Compound & Space group & Case & Functional & Remark & Effective mass of electrons [m_0] \\
\hline
InAlCTe & R3m & - & DFT-LDA & - & 0.10 \\
K$_3$B$_2$TaNb$_2$O$_{12}$ & Amm2 & - & r2SCAN meta-GGA & - & 0.64 \\
Sb$_2$Te$_3$ & - & atomically thin sheet & GGA-PBE & - & 0.11 \\
HfSSe & C2/m & sheet, 2 layers & PBE+D3(BJ) & - & 0.32 \\
Al3Ga5Te2Se3S3 & P3m1 & - & PBE+D3(BJ) & - & 0.53 \\
In3Al3SbP3As2 & Cm & - & GGA-PBEsol & - & 0.10 \\
Pb$_2$MoWO$_8$ & I-4 & - & GGA-PBE & - & 1.22 \\
InSbGaAl$_2$As$_5$ & Cm & - & PW91 & - & 0.22 \\
alpha-SnSe & Pnma & - & rev-vdW-DF2 & - & 0.15 \\
GeSeS & Cc & - & GGA-PBEsol & - & 0.36 \\
Mg$_8$ZnCdO$_{10}$ & R-3m & - & GGA-PBEsol & - & 0.58 \\
Hf2SSe3 & Pm & sheet, 1 layer & GLLB-SC & - & 0.39 \\
BaSrC$_4$N$_4$S$_4$ & C2 & - & GGA-PBEsol & - & 1.85 \\
GeLuScTiO$_6$ & R3 & - & RPBE & doubtful & 1.78 \\
Li4H4SeSO10 & P1 & - & GGA-PBEsol & - & 1.06 \\
Ga$_2$TeSe & P6$_3$mc & - & r²SCAN+D3(BJ) & doubtful & 0.14 \\
InGaSSe & R3m & - & DFT-LDA & - & 0.11 \\
GeSn$_2$N$_4$ & I-42d & - & GLLB-SC & - & 0.13 \\
Mo$_2$S$_3$Se & Pm & - & r²SCAN+D3(BJ) & - & 0.68 \\
Sn2Ge2SeS2Te & Pm & - & GGA-PBEsol & - & 0.48 \\
In3GaSe4 & Pm & - & PBE+D3(BJ) & - & 0.07 \\
Hf$_3$SSe$_5$ & Cm & - & rev-vdW-DF2 & doubtful & 0.44 \\
La$_8$O$_4$SeS$_7$ & Pm & - & GGA-PBEsol & - & 0.65 \\
HfZrGeSiO8 & I-4 & - & GGA-PBEsol & - & 1.56 \\
LaLuO$_3$ & P3m1 & - & PBE+D3 & doubtful & 0.98 \\
In2SeS & P-3m1 & - & PBE+D3(BJ) & - & 0.10 \\
Al$_2$InGa$_5$As$_8$ & Cm & - & r2SCAN meta-GGA & - & 0.07 \\
Cd$_5$ZnSe$_3$Te$_3$ & Cm & - & r2SCAN meta-GGA & - & 0.10 \\
MgGeO2 & P21/m & - & GGA-PBE & doubtful & 0.88 \\
PbSeO3 & - & sheet & r2SCAN meta-GGA & - & 1.01 \\
NaAgCo$_2$O$_4$ & P-1 & - & revPBE & doubtful & 0.74 \\
LaAgF$_4$ & R-3m & - & GGA-PBEsol & - & 0.60 \\